Computed values

## a-SiO2 with 4.1 surface OH sites per nm², band of the antisymmetric deformation of CH3 bonded to C (3 modes per cell) at the reacting site before the step O-H* + (O)2Hf(NEtMe)2* → (O)3Hf(NEtMe)* + HNEtMe (earlier: Hf(NEtMe)4 binds at O-H and loses NEtMe as HNEtMe, then the grafted group loses NEtMe as HNEtMe to another O-H), supercell cross-section 1.5 nm²
rev-vdW-DF2 results
remark: such values missed their lab check in r2SCAN+rVV10; one small patch, and a learned potential made the glass
harmonic freq. (intensity-weighted avg.): 1442 cm-1